Computed values

HSE06 + spin-orbit coupling gives Sb₄Se₃ (space group No. 166) a undoped carriers of each sign (300 K) of 3.7e+18 per cm³, a undoped carriers of each sign (600 K) of 1.9e+19 per cm³ and a undoped carriers of each sign (900 K) of 5.2e+19 per cm³. r²SCAN + spin-orbit coupling predicts that Bi₂ClO₄Pr (space group No. 123) has a undoped carriers of each sign (900 K) of 6.8e+15 per cm³.